Simulation summary

- Sr3TiPbO7 in I4mm, tetragonal: DFT (LDA) (remark: doubtful: it includes the strain energy of another functional's geometry) energy of formation -2.82 eV per atom
- NiAuCu2In8 in I4/mmm, tetragonal: AM05 (remark: doubtful: it includes the strain energy of another functional's geometry) energy of formation -0.03 eV per atom
- Cu4AlGa in Pmmm, orthorhombic: DFT-PBEsol energy of formation -0.15 eV per atom
- Mg5Se4Te in R3m, rhombohedral: DFT-PBEsol energy of formation -1.12 eV per atom